| compound | space group | functional | remark | top zone-centre optical mode [cm-1] |
|---|---|---|---|---|
| Ba7Nb3O15 | P1 | r2SCAN | without LO-TO splitting | 789 |